| crystal | theory | result |
|---|---|---|
| PF adsorbed on Si-terminated PtSi(011) (axes b < a < c) | rev-vdW-DF2 | shortest interfacial P–Si bond, adsorbate P to surface Si 2.26 Å; shortest interfacial P–Pt bond, adsorbate P to surface Pt 2.49 Å; fluorine–phosphorus bond length in the adsorbate 1.64 Å |
| PH on Si-terminated h-MoSi₂(101̄1) | rev-vdW-DF2 | shortest interfacial P–Si bond, adsorbate P to surface Si 2.32 Å; shortest interfacial P–Mo bond, adsorbate P to surface Mo 2.47 Å; phosphorus–hydrogen bond length in the adsorbate 1.44 Å |